Compound  Symmetry  Theory  Result
MgSc₈S₄  I4/m  r²SCAN  elastic modulus c16 14.1 GPa
CaYPd₂  P4/mmm  r²SCAN  elastic modulus c11 117 GPa; elastic modulus c12 49.4 GPa; elastic modulus c13 43.9 GPa; elastic modulus c33 111 GPa; elastic modulus c44 25.3 GPa; elastic modulus c66 30.8 GPa
Y5Mg4Au  P4/mmm  r²SCAN  elastic modulus c11 75.1 GPa; elastic modulus c12 40.5 GPa; elastic modulus c13 41.2 GPa; elastic modulus c33 60.2 GPa; elastic modulus c44 40.9 GPa; elastic modulus c66 40.7 GPa
Mg₂CrRh₃  Cmmm  r²SCAN  elastic modulus c44 94.3 GPa; elastic modulus c55 95.6 GPa; elastic modulus c66 59.2 GPa
YMnGaO₅  Pbam  r2SCAN+U  elastic modulus c44 76.6 GPa; elastic modulus c55 95.8 GPa; elastic modulus c66 93.8 GPa
MnCrAsO₆  P4₂nm  r2SCAN+U  elastic modulus c11 314 GPa; elastic modulus c12 221 GPa; elastic modulus c13 153 GPa; elastic modulus c33 513 GPa; elastic modulus c44 151 GPa; elastic modulus c66 249 GPa
BaLaNi₂  Amm2  r²SCAN  elastic modulus c11 50.8 GPa; elastic modulus c12 11.4 GPa; elastic modulus c13 14.3 GPa; elastic modulus c22 55.2 GPa; elastic modulus c23 14.0 GPa; elastic modulus c33 26.5 GPa
Ba₂SnSbAs  P2₁/m  r2SCAN+rVV10  elastic modulus c11 37.5 GPa; elastic modulus c12 17.9 GPa; elastic modulus c13 25.8 GPa; elastic modulus c22 56.1 GPa; elastic modulus c23 27.6 GPa; elastic modulus c33 48.6 GPa
Nb₄GeC₃  P6₃/mmc  r²SCAN  elastic modulus c11 417 GPa; elastic modulus c12 156 GPa; elastic modulus c13 172 GPa; elastic modulus c33 321 GPa; elastic modulus c44 165 GPa
CuNiCoF₆  C2/c  r2SCAN+U  elastic modulus c44 43.1 GPa; elastic modulus c55 35.2 GPa; elastic modulus c66 38.2 GPa; elastic modulus c15 -2.3 GPa; elastic modulus c25 9.2 GPa; elastic modulus c35 6.7 GPa
Cs₂Ti₅O₁₁  C2/m  r²SCAN  elastic modulus c11 42.3 GPa; elastic modulus c12 30.6 GPa; elastic modulus c13 43.4 GPa; elastic modulus c22 184 GPa; elastic modulus c23 44.5 GPa; elastic modulus c33 109 GPa
CaPd₄Bi₂  P4₂/mnm  r²SCAN  elastic modulus c11 101 GPa; elastic modulus c12 84.9 GPa; elastic modulus c13 88.5 GPa; elastic modulus c33 156 GPa; elastic modulus c44 31.8 GPa; elastic modulus c66 37.8 GPa
C12H16FNO4  P-1  r2SCAN+rVV10  elastic modulus c11 21.1 GPa; elastic modulus c12 11.3 GPa; elastic modulus c13 12.5 GPa; elastic modulus c22 20.3 GPa; elastic modulus c23 9.4 GPa; elastic modulus c33 25.8 GPa
Y2Si2O7  P21/m  r²SCAN  elastic modulus c44 68.9 GPa; elastic modulus c55 51.1 GPa; elastic modulus c66 102 GPa; elastic modulus c15 -15.3 GPa; elastic modulus c25 -21.6 GPa; elastic modulus c35 7.5 GPa
SrLaNiRuO₆  Pc  r2SCAN+U  elastic modulus c44 80.0 GPa; elastic modulus c55 77.5 GPa; elastic modulus c66 70.0 GPa; elastic modulus c15 3.1 GPa; elastic modulus c25 0.2 GPa; elastic modulus c35 -0.3 GPa
La₂SiO₄Se  Pbcm  r²SCAN  elastic modulus c11 200 GPa; elastic modulus c12 76.5 GPa; elastic modulus c13 52.8 GPa; elastic modulus c22 166 GPa; elastic modulus c23 66.6 GPa; elastic modulus c33 178 GPa